Computed values

| Crystal | Case | Functional | Remark | C 1s core-level shift with respect to C bound to 3 H and Si in gaseous bis(dimethylamino)dimethylsilane [eV] |
|---|---|---|---|---|
| α-cristobalite SiO₂(101) with 4.9 Q³ silanols/nm² | C atom (in C4H12NO3Si; bonded to 3 H and Si) of the adsorbed product of the step O-SiMe2(NMe2)* + O3 → O-SiMe(NMe2)(CH2-OOOH)* (earlier: SiMe2(NMe2)2 binds at O-H and loses NMe2 as HNMe2), coverage 0.61 per nm² | PBEsol ΔSCF on r2SCAN+rVV10 geometries | not checked against measurements; the product may have lower forms | 0.52 |